crystal & case & theory & remark & result \\
\hline
interstitial F at the Σ5 (310)[001] symmetric tilt grain boundary in fluorite NiSi2 & one solute atom per 0.92 nm² & r2SCAN & not checked against measurements; the fracture surfaces are metastable; the cut leaves faces that lie above the crystal's plain ones & Rice-Wang change in the work of separation per solute atom (negative if embrittling) (solute at its most stable site on either fracture surface) -1.77 eV; change in the work of separation per area (solute at its most stable site on either fracture surface) -0.31 J/m² \\
Pt segregated at the Σ7 (21-30)[0001] symmetric tilt grain boundary in hcp Ru & one solute atom per 0.61 nm² & r2SCAN & only its sign was checked against measurements; the host has moments that may be an artifact & Rice-Wang change in the work of separation per solute atom (negative if embrittling) (solute at its most stable site on either fracture surface) -0.41 eV; change in the work of separation per area (solute at its most stable site on either fracture surface) -0.11 J/m² \\
Si_Ti substitutional defect at the Σ5 (310)[001] STGB in B1-type TiN & one solute atom per 0.57 nm² & PBEsol & not checked against measurements & Rice-Wang change in the work of separation per solute atom (negative if embrittling) (solute at its most stable site on either fracture surface) -0.63 eV \\
Ru segregated to the coincidence interface between Ir(111) and Ti(0001) & one solute atom per 1.02 nm², matched at 16:13 surface cells, rotated by 13.9°, Ti strained by 2.7% and 2.7% & r2SCAN & this method missed its lab check; an idealized interface, with no sites tried inside the Ti; the interface's composition is only metastable; a lower structure may exist; the conductor would break within itself first & Rice-Wang change in the work of separation per solute atom (negative if embrittling) (solute on the Ti fracture surface) 0.06 eV; change in the work of separation per area (solute on the Ti fracture surface) 0.01 J/m² \\